Computed values

NbMo3S2Se6 (P-6m2), As substituting for Se (site 3 of 3), 1 in 18
functional: GAM
remark: doubtful: it includes the strain energy of another functional's geometry
substitutional energy: 1.3 eV

Pt₃In₂ (P6₃/mmc), bismuth atom occupying an indium lattice site (BiIn) (site 3 of 3), 1/16 substitution
functional: HSE06
substitutional energy: 1.2 eV

CaPd6As4 (P-6m2), P substituting for As (9-fold site), 1 in 12
functional: PBEsol
substitutional energy: -0.3 eV

two-layer pseudowollastonite (calcium metasilicate), gold atom occupying a silicon lattice site (AuSi) (site 2 of 2), 1/6 substitution
functional: LDA
remark: doubtful: it includes the strain energy of another functional's geometry
substitutional energy: 11.6 eV